compound, symmetry, case, theory, remark, result, measured
Sr3Ag9In2, "C2/m, #12", -, DFT (r2SCAN), -, cell length a 14.97 Å; b lattice parameter 9.696 Å; c-axis length 4.768 Å, -
Ni10PbSiAs2, "I4/mmm, #139", -, PBEsol+DMFT, -, largest long-lived d-shell local moment in the paramagnetic state 0.073 μB; largest instantaneous d-shell magnetic moment 0.991 μB; QP mass enhancement 1.401, -
ordered In0.875Ga0.125Te, "C2, #5", "neutral vacancy on the In sublattice (site 4 of 5), 32-atom host supercell, chemical potentials taken from the elemental phases", DFT (PBEsol), doubtful, E_f 0.39 eV, -
ordered In0.625Ga0.375Te, "I4/mmm, #139", "neutral vacancy on the In sublattice (site 2 of 2), 32-atom host supercell, chemical potentials taken from the elemental phases", DFT (r2SCAN), -, E_f 0.66 eV, -
Zr4MnRh3, "P4/mmm, #123", "(110) slab, 11.4 Å thick film", hybrid DFT (HSE06), -, D(E) averaged from about 0.2 eV below to about 0.2 eV above E_F 0.503 states/eV per atom; electron spin polarization in an energy window around E_F -0.19 %; maximum spin magnetic moment on a single atom 3.981 μB, -
BeCdSe2, "Pna2_1, #33", "(100) slab, 13.5 Å thick film", DFT (r2SCAN), -, ionisation energy 6.12 eV, -
1T-HfTe2, -, "Hf-site Ir, 1 of 9 replaced", DFT (r2SCAN), doubtful: it includes the strain energy of another functional's geometry, ΔE_sub 2.81 eV, -
Ag3Zn3Al2, "C2/m, #12", "(010) slab, 4.6 Å thick film", DFT (PBEsol), -, surface formation energy 0.89 J m-2, -
ordered Zr0.5Ti0.5MoSi2, "Pmm2, #25", "neutral vacancy on the Ti sublattice, periodic cell with 32 atoms", DFT (r2SCAN), -, D(E) averaged from about 0.4 eV below to about 0.4 eV above E_F 0.614 states/eV per atom, -
La2PtSe, "R-3m, #166", "Se-site Cl, 1 of 7 replaced", hybrid DFT (HSE06), -, D(E) averaged from about 0.4 eV below to about 0.4 eV above E_F 0.565 states/eV per atom, -
NbSe2ICl, "P-1, #2", "neutral vacancy on the Se sublattice (site 2 of 2), 30-atom host supercell, chemical potentials taken from the elemental phases", SevenNet-l3i5+D3(BJ) (machine-learned potential), -, E_f 0.70 eV, -
Ca3HfZr2N6, "C2/m, #12", "(100) slab, 14.1 Å thick film", DFT (r2SCAN), -, ionisation energy 3.38 eV, -
ZrSe3, "P2_1/m, #11", -, hybrid DFT (HSE06), -, calculated largest energy gap near the Fermi level 1.018 eV; calculated E_LUMO − E_HOMO 1.018 eV, "optical gap = 1.2 eV (ZrSe3 type, optical absorption)"
IrNiSn4, P4/mmm, -, DFT (r2SCAN), -, cell length a 4.456 Å; c-axis length 6.266 Å; calculated density 9.688 g/cm3; mean NN distance 2.709 Å; shortest interatomic distance 2.702 Å, -
NbMo2CrN4, "P3m1, #156", "N-site O (next to 6 Mo), 1 of 16 replaced", hybrid DFT (HSE06), "doubtful: the cells may differ in a second way, such as a distortion that only some of them made, so their differences needn't come from the stated change", ΔE_sub -0.38 eV, -
D03 Fe3Ga, -, "Ga-site Ag, 1 of 8 replaced", DFT (r2SCAN), -, D(E) averaged from about 0.4 eV below to about 0.4 eV above E_F 0.750 states/eV per atom; electron spin polarization in an energy window around E_F -56.20 %; net spin magnetisation per cell 62.67 μB; maximum spin magnetic moment on a single atom 2.813 μB, -
Sr2NiPt3Si4, "P-4m2, #115", -, PBEsol+DMFT, -, largest long-lived d-shell local moment in the paramagnetic state 0.097 μB; largest instantaneous d-shell magnetic moment 0.991 μB; QP mass enhancement 1.079, -
LaScNi4, F-43m, "Hf substituting for Sc, 1 in 4", DFT (r2SCAN), -, cell length a 7.091 Å; mean distance between the dopant and its 16 nearest neighbours 2.958 Å; volume change per atom 0.040 %, -
ordered Sr0.25Ca0.75Zn2, "P3m1, #156", "neutral vacancy on the Zn sublattice (site 2 of 4), 36-atom host supercell, chemical potentials taken from the elemental phases", DFT (LDA), doubtful: it includes the strain energy of another functional's geometry, E_f 1.93 eV, -
ordered PdSe0.25S1.75, "P3m1, #156", -, PET-OMat-S (machine-learned potential), doubtful: it includes the strain energy of another functional's geometry, E_form -0.18 eV per atom, -
Sr2PdIn2Sn4, "I4/mmm, #139", "(101) slab, 5.7 Å thick film", hybrid DFT (HSE06), -, work function Φ 3.22 eV, -
Ti2NbVPt12, I4/mmm, -, DFT (PBEsol), -, average volume per atom 14.9 Å³ per atom, -
Au5InSn6, "P-3m1, #164", "Sn-site Sb (site 3 of 3), 1 of 18 replaced", DFT (r2SCAN), doubtful: it includes the strain energy of another functional's geometry, ΔE_sub 0.24 eV, -
MgPbBr4, P2/m, -, HSE06+D3, -, average layer spacing d_avg 6.434 Å, -